{"formula": "MgZnSiGeO6", "sg": "Cm", "xc": "MACE-MPA-0 (machine-learned potential)", "energy of formation [eV per atom]": -2.1}